Ca<sub>2</sub>Sb<sub>2</sub>S<sub>5</sub> [P2<sub>1</sub>/c] was studied in r²SCAN+rVV10, where its hole mass (along c) equals 0.22 m_e and its hole mass (along b) equals 0.43 m_e.

Within HSE06 hybrid DFT, Na<sub>3</sub>Sc<sub>3</sub>NpSe<sub>8</sub> [R-3m] is found to have a calculated band gap of 2.2 eV.

Within r2SCAN meta-GGA, cubic perovskite RbPbF<sub>3</sub> [Pm-3m] is found to have a calculated band gap of 3.3 eV.

Sr<sub>2</sub>PtZn<sub>2</sub> [C2/m] was studied in r2SCAN meta-GGA, where its states at Fermi level with spin-orbit coupling equals 0.60 per eV per atom.

Within r2SCAN meta-GGA, SrZnF<sub>4</sub> [I4<sub>1</sub>/a] is found to have a mean Bader basin volume (Sr) of 15.9 Å³, a mean Bader basin volume (Zn) of 10.2 Å³ and a mean Bader basin volume (F) of 15.0 Å³.

Rh<sub>2</sub>GeSb [Pmc2<sub>1</sub>] was studied in r2SCAN meta-GGA, where its reflectance (450 nm) equals 49 %, its reflectance (550 nm) equals 54 %, its reflectance (633 nm) equals 51 % and its reflectance (650 nm) equals 51 %.

Within r²SCAN+U, BaYCuCoO<sub>5</sub> [P4mm] is found to have a distance to the next valence band of its spin of 0.81 eV.

Sc<sub>5</sub>Ru<sub>6</sub>Si [Immm] was studied in r2SCAN meta-GGA, where its mean interband ε2 from 800 to 2500 nm equals 45.

Within r²SCAN+rVV10, HfOSCl<sub>6</sub> [P2<sub>1</sub>/c] is found to have a mean Bader basin volume (Hf) of 11.4 Å³, a mean Bader basin volume (O) of 15.5 Å³, a mean Bader basin volume (S) of 13.3 Å³ and a mean Bader basin volume (Cl) of 30.7 Å³.

Within r2SCAN meta-GGA, K4CePa3O12 [Im-3m] is found to have a reflectance (450 nm) of 14 %, a reflectance (550 nm) of 10 %, a reflectance (633 nm) of 8 % and a reflectance (650 nm) of 7 %.

Ni<sub>7</sub>GaP<sub>2</sub> [I4/mmm] was studied in r2SCAN meta-GGA, where its interband ε2 (3 eV) equals 9.2 and its interband ε2 (5 eV) equals 6.2.

Within r²SCAN shifted to the HSE06 gap, Tl2MoO4 [C2] is found to have an onset of direct absorption at 1 per μm of 4.30 eV, a calculated onset above band gap of 0.17 eV, an onset of direct absorption at 10 per μm of 4.35 eV, a direct absorption at 589 nm of 0.00 per μm and an efficiency of an ideal solar cell 0.5 μm thick by direct absorption of 0.0 %.

Within r2SCAN meta-GGA, MgZr<sub>3</sub>Pd<sub>4</sub> [I4/mmm] is found to have a volume of 18 Å³/atom.

Within r2SCAN meta-GGA, MgNb<sub>2</sub>Ni<sub>9</sub> [P4/mmm] is found to have an interband ε2 (0.5 eV) of 16, an interband ε2 (0.75 eV) of 29, an interband ε2 (1 eV) of 48, an interband ε2 (1.25 eV) of 59, an interband ε2 (1.5 eV) of 50 and an interband ε2 (2 eV) of 42.

HfMo<sub>2</sub>Al<sub>2</sub> [P4/mbm] was studied in r2SCAN meta-GGA, where its interband ε2 (3 eV) equals 21 and its interband ε2 (5 eV) equals 10.

Within r2SCAN meta-GGA, Y<sub>2</sub>Au<sub>3</sub>Zn [Fmmm] is found to have a states at the Fermi level of 0.68 per eV per atom.